Si(111) with a single fluorine atom chemisorbed on each first-layer silicon atom, etch step (*Si)2SiF2 + H2O(g) → (*Si)SiF2(OH) + *SiH (H2O breaking the Si-Si back bond; once the site has reacted with 1 F2), computational cell spanning 1.15 nm² in the surface plane / HSE06-D3(BJ)//r2SCAN+rVV10 (remark: r2SCAN+rVV10 missed its lab check on barriers; a higher saddle may lie on the way; an adsorbed atom starts beneath the surface; other bonds change too; the saddle covers only a later part of the step; the saddle covers only part of the step) / reverse barrier: 1.34 eV
α-cristobalite SiO2(101) with 4.9 single silanols per nm², etch step (*O)3Si(CF3) + HF(g) + H2O(g) → (*O)2SiF(CF3) + *OH + H2O(g) (HF breaking the Si-O back bond, with H2O as the proton's relay), 1.63 nm² cell / RPBE//r2SCAN+rVV10 (remark: r2SCAN+rVV10 missed its lab check on barriers; a lower path may exist; the product is barely a minimum; the saddle may be that of another motion) / reverse barrier (from the adsorbed products): 0.02 eV